compound  space group  case  functional  remark  result
a-InGaZnO4 (cooling rate 3 K/ps)  -  Zn atom (bonded to 4 O; 3.31 Å from the defect) at an O vacancy (charge +2; the missing O was bonded to 2 Ga and 1 Zn; nearest metals Ga at 1.9 Å, Zn at 1.9 Å, Ga at 2.0 Å, Zn at 3.2 Å and Zn at 3.3 Å)  LAK on r2SCAN geometries  such values missed their lab check; a learned potential made the glass  electric quadrupole interaction constant C_Q(⁶⁷Zn) 31.3 MHz
L12 Al3Sc(111) / about 5 Å of melt-quenched TiN / L12 Al3Sc(111) junction  -  lowest in energy of 3 small cells sampled, bottom-to-top listing, close-packed rows in parallel, both electrodes aligned  r2SCAN + Landauer transport  this method missed its lab check on sharp joins of pure metals; a learned potential made the glass; the film has reacted with the leads  resistance–area product (RA) 4.72 fΩ m²; average electron reflection coefficient 71.8 %; specific Landauer conductance (per unit area) 0.1521 ×10¹⁵ S/m²
C  Fd-3m  S on C's site, in its lowest form at each charge  HSE06  -  relaxation volume in charge state 0 8.2 Å3; lowest (most negative or least positive) strain derivative of the formation energy among defect orientations, (001) biaxial tension, q = 0 -731 meV/%; maximum dE_f/dε over defect orientations for biaxial tensile strain in the (001) plane, charge state 0 -272 meV/%; strain derivative of the defect formation energy for uniaxial stress along [110] (tensile strain positive), charge state 0, minimum over defect orientations -594 meV/%; strain derivative of the defect formation energy for uniaxial stress along [110] (tensile strain positive), charge state 0, maximum over defect orientations -130 meV/%
the gas-phase oxygen transfer Rh(acac) + N2O → RhO(acac) + N2  -  acac: acetylacetonate  ωB97X-D3(BJ)  -  distance between the newly bonded Rh and O atoms in the first product 1.69 Å; BO_Mayer(Rh–O) of the new bond in product 1 1.81; Hirshfeld stockholder charge on the first product's rhodium atom 0.52 e
clean (110)-oriented InP surface  -  F atom (bonded to P of the surface) of reacted XeF2 (split into Xe (with no bond to the surface), F (on P) and F (on In)), adsorbed at a surface density of 0.68 × 10¹⁴ per cm²  r2SCAN ΔSCF on r2SCAN+rVV10 geometries  not checked against measurements; other products may be lower  F 1s binding energy shift relative to F bonded to Xe in gas-phase XeF2 -0.54 eV; F 1s initial-state shift vs. Xe-bound F in XeF2(g) 1.07 eV; F 1s core-level shift minus its initial-state part, relative to F bonded to Xe in gas-phase XeF2 -1.61 eV
pristine p(2×2)-reconstructed Si(100) with buckled dimers  -  O atom (bonded to C, and to Si of the surface; O-C 1.20 Å, O-surface Si 1.95 Å) of intact adsorbed W(CO)6, adsorbed at a surface density of 0.85 × 10¹⁴ per cm²  r2SCAN+rVV10  at best metastable, as a reacted form is lower  Δz above the uppermost heavy atom of the adsorbate-free surface 1.3 Å
the reaction SiHN(CH3)2* → SiN(CH3)2* + H* on Si-terminated TiSi(210) (axes b < c < a)  -  -  r2SCAN+rVV10//rev-vdW-DF2  not checked against measurements  surface reaction energy ΔE, each adsorbate in its own cell 0.21 eV
elementary step Si2H6* → SiH3SiH2* + H* on Cl-covered Rh(111) with 6.0 preadsorbed Cl atoms per nm²  -  surface cell area 1.01 nm²  harmonic transition-state theory on RPBE//rev-vdW-DF2  a bond is so stretched that an adsorbate may be little more than its pieces; an adsorbed state may be short-lived; the saddle has no imaginary mode on a rigid slab; the saddle is mainly another motion than the bond's breaking  300 °C reverse rate constant per site at unit coverages, log10(k/s⁻¹) -5.0
tetragonal perovskite BaTiO3  -  Si_Ba, each chemical potential set to the energy per atom of the pure element  HSE06  the perfect host is probably unstable at 0 K; not checked against measurements  defect formation energy E^f for a mid-gap Fermi level 1.63 eV; equilibrium charge state for a mid-gap Fermi level 2 e; defect formation energy ΔHD,q (q = +2, EF = EV) -1.74 eV; defect formation energy ΔHD,q (q = +1, EF = EV) 1.29 eV; defect formation energy ΔHD,q (q = 0, EF = EV) 4.60 eV
B4 ZnO  -  N_O  DD-RSH-CAM  -  minimum N–Zn interatomic distance in charge state +1 2.01 Å; magnitude of the N displacement from its lattice site for defect charge +1 0.13 Å; minimum N–Zn interatomic distance in charge state 0 1.99 Å; magnitude of the N displacement from its lattice site for defect charge 0 0.06 Å; minimum N–Zn interatomic distance in charge state -1 1.92 Å; magnitude of the N displacement from its lattice site for defect charge -1 0.00 Å
hydroxylated monoclinic ZrO2(-111), with 4.5 bridging OH per nm²  -  tetrakis(dimethylamido)hafnium adsorbed on a full inhibitor layer of butylphosphonic acid (bound by BuPO3H2 + OH* → PC4H10O3* + H2O; 4.5 per nm²), 1.33 nm² cell  HSE06-D3(BJ)//r2SCAN+rVV10  not checked against measurements; the reference layer relaxed to a lower form  non-dissociative adsorption energy (negative if bound) -0.74 eV
aqueous half-reaction [PtCl3(OH)(H2O)2] + 2 e⁻ ⇌ [PtCl3(OH)]²⁻ + 2 H2O  -  -  PBE0-D3(BJ)/SMD//B3LYP-D4 with no outer waters and a literature proton hydration energy  the same calculation in ωB97M-V/SMD missed its lab check; the method's mean absolute error on like measurements is 0.38 V  E°_red (vs. SHE) 0.83 V
the aqueous equilibrium [VOF(OH)2] + HF + H2O ⇌ [VOF2(OH)(H2O)2]  -  -  r2SCAN-D4/SMD//B3LYP-D4 with 12 explicit outer waters  not checked against measurements, and ωB97M-V/SMD's mean absolute error on binding constants is 1.8 log units; a species often fell apart among outer waters; a species may have a lower form  decadic logarithm of Keq at 25 °C -0.7
clean (110) surface of Mo  -  reaction OMe* + H* → MeOH (ligand's removal by adsorbed hydrogen; following MeOH → OMe* + H*), 1.12 nm² surface cell  transition-state theory on rev-vdW-DF2//r2SCAN+rVV10  not checked against measurements; the products lie above the transition state  log10 k (k in s⁻¹) at 100 °C -10.7; log10 k (k in s⁻¹) at 200 °C -5.5; log10 k (k in s⁻¹) at 300 °C -2.2; log10 k (k in s⁻¹) at 400 °C 0.2
free-standing (101) slab of tetragonal (P42/nmc) HfO2 with 3 cation layers  -  indexed to lattice parameters 3.6, 3.6 and 5.2 Å, clean slab with relaxed in-plane lattice vectors, areas of the bulk-truncated slab  LDA on r2SCAN+rVV10 geometries  not checked against measurements; the film left that phase as it relaxed, and what it became depends on the search  slab energy in excess of the bulk crystal divided by the total area of both surfaces 1.097 J m-2; total energy relative to the bulk m-phase (P21/c) 624.7 meV per cation; abs. face-to-face vacuum-level offset 0.00 eV
wurtzite AlN with Li on 4.17% of the cation sites and Hf on 8.33% of the cation sites  -  stress-free, one quasi-random Al42Hf4Li2N48 cell, single domain  HSE06  not checked against measurements  e33 1.86 C/m²; e31 -0.64 C/m²; e15 -0.30 C/m²; piezoelectric modulus e31,f of a laterally clamped film -1.35 C/m²
hydroxylated α-Al2O3(0001), with 15.3 bridging OH per nm²  -  Al atom (bonded to 3 C, and to O of the surface) of intact adsorbed AlMe3, coverage 0.73 per nm²  r2SCAN ΔSCF on r2SCAN+rVV10 geometries  its lab check passed, but had no case like this; its calibration, in a metal, may not carry over  Al 2p3/2 XPS binding energy referred to the vacuum level of the surface before adsorption and calibrated to a single measured peak 76.88 eV
clean (0001) surface of ruthenium  -  C atom (bonded to 3 H and N; one of 6 alike) of intact adsorbed HfCp(NMe2)3, adsorbed at a surface density of 0.99 × 10¹⁴ per cm²  RPBE ΔSCF on r2SCAN+rVV10 geometries  not checked against measurements  C 1s XPS chemical shift vs. gas-phase Hf(C5H5)[N(CH3)2]3 (C bonded to 3 H and N) after adding the surface's pre-adsorption work function -0.15 eV
α-quartz SiO2  P3221  Y on Si's site, charge +1, spin 1, about C1 symmetry, nucleus: Si with 4 O at 1.59 to 1.67 Å, 3.94 Å from the atom with the most spin  HSE06  a lower, rearranged state exists; the isotropic part lacks core polarization  weakest principal silicon-29 hyperfine coupling 17.9 MHz; ²⁹Si A-tensor principal component of second-largest magnitude 19.5 MHz; silicon-29 hyperfine interaction along the principal axis of strongest coupling 19.9 MHz
the gas-phase dissociation Sc(vinyl)Cl2⁺ (rearranged) → Sc(vinyl)Cl⁺ + Cl  -  -  ωB97M-V//ωB97X-D3(BJ)  not checked against measurements  dissociation energy at 0 K 2.48 eV
isolated neutral Co–As atom pair  -  lowest-energy electronic state found  scalar-relativistic r2SCAN  -  highest occupied molecular orbital energy at a separation of 0.25 Å -5.46 eV; highest occupied molecular orbital energy at a separation of 0.3 Å -5.30 eV; highest occupied molecular orbital energy at a separation of 0.35 Å -3.44 eV; highest occupied molecular orbital energy at a separation of 0.4 Å -2.49 eV; highest occupied molecular orbital energy at a separation of 0.45 Å -2.48 eV; highest occupied molecular orbital energy at a separation of 0.5 Å -2.87 eV
Si dangling bond (backed by one Ge, one O and one Si) with P in place of the Si near the interface of HfO2/SiO2 on Si0.5Ge0.5(001) strained to Si  -  distance into Si0.5Ge0.5 from interface 1: 0.6 Å (upper (001) face of Si0.5Ge0.5, SiO2 overlayer)  HSE06  one site in one model; not checked against measurements  passivation reaction energy (negative if exothermic) exchanging atoms with black P and Si (Fermi level at mid-gap of Si0.5Ge0.5) -0.30 eV
amorphous phase of In-Ga-Zn-O with 4:1:1 cation stoichiometry  -  O atom (bonded to 1 In, 2 Ga and 1 Zn; 2.68 Å from the defect) at interstitial H (charge +1; as a hydroxyl; nearest metals Ga at 2.4 Å, In at 2.7 Å, In at 2.7 Å, Ga at 2.9 Å and Ga at 3.1 Å)  LAK on r2SCAN geometries  such values missed their lab check; a learned potential made the glass  ¹⁷O C_Q 3.90 MHz
PdSi  Pnma, #62  randomly placed Si atoms on Pd sites, concentration 12% on the palladium sublattice, 6.2 per 100 sites overall  PBEsol  a cell changed shape, which a film might not allow  electronic density of states at the Fermi energy, N(EF) 0.33 states/(eV atom)
one Mn atom on suspended graphene containing a single C vacancy  -  -  r2SCAN+rVV10  this method missed its lab check  binding strength at the deepest site, measured from the isolated atom (positive if bound) 5.89 eV; ΔETS for atom permeation, referenced to the gas-phase atom -3.08 eV; energy at the most stable site relative to bulk Mn -2.43 eV; relative energy of the pass-through transition state (zero: Mn atom in its bulk) 0.38 eV; relative energy of the deepest site (zero: adatom on pristine sheet) -5.48 eV; saddle-point energy for permeation through the sheet, relative to an adatom on the pristine sheet -2.66 eV
[Zr(C2H4NO2)(OH)4]- in aqueous media  -  octahedral, singlet, ligand bound by 1 amine N and 1 carboxyl O; ligand, in any protonation state: glycinate  ωB97M-V/SMD//B3LYP-D4 with 12 explicit outer waters  -  total IAO charge on the outer water molecules -0.42 e
the gas-phase reaction AlCl(OH)2 → AlCl(OH) + OH  -  -  r2SCAN-D4//PBE0-D3(BJ)  not checked against measurements  BDE at 298 K 513.1 kJ/mol
TiI* on N/Ti-terminated TiN(100)  -  -  rev-vdW-DF2  -  shortest adsorbate-to-substrate Ti–N bond distance 1.87 Å; shortest Ti-Ti bond length at the adsorbate/surface interface 2.91 Å; shortest adsorbate-to-substrate I–Ti bond distance 3.13 Å; adsorbate Ti–I bond length 2.69 Å
*CH4 → *CH3 + *H on the Al/Ni-terminated NiAl(110) facet  -  -  harmonic transition-state theory on r2SCAN+rVV10//rev-vdW-DF2  the same calculation in rev-vdW-DF2 missed its lab check on barriers  log10 k_fwd (s⁻¹) at 200 °C -1.7; log10 k_fwd (s⁻¹) at 300 °C 0.5; log10 k_fwd (s⁻¹) at 400 °C 2.0; 300 °C reverse rate constant per site at unit coverages, log10(k/s⁻¹) 5.1; log10 of the reactive sticking probability at 300 °C -11.1
Pd9Si2  Pnma, #62  -  rev-vdW-DF2  not checked against measurements; counts from a falsely ferromagnetic state of an element  Gibbs free energy of formation at 200 °C (harmonic approximation) -0.445 eV per atom; Gibbs free energy of formation at 300 °C (harmonic approximation) -0.448 eV per atom; Gibbs free energy of formation at 400 °C (harmonic approximation) -0.450 eV per atom
a single Mo adatom on one layer of pseudomorphic Pd on W(110)  -  -  r2SCAN+rVV10  functionals disagree on its spin; the added element's arrangement is assumed  nearest-neighbor Pd distance at the saddle point of the minimum-barrier hop 2.61 Å; Δz from the clean surface's topmost atom, at the saddle point of the hop with the lowest activation energy 2.20 Å; Bader charge at the transition state of the lowest-barrier hop 0.41 e; unsigned Hirshfeld spin moment of the adatom in the transition state for the easiest hop 4.29 μ_B
gaseous SnCl(OEt)  -  name: chloro(ethoxo)tin  B2GP-PLYP-D3(BJ)//ωB97X-D3(BJ)  not checked against measurements  IP_ad 9.30 eV; vertical electron affinity EA_v 0.76 eV; AEA 1.01 eV; VDE (anion) 1.18 eV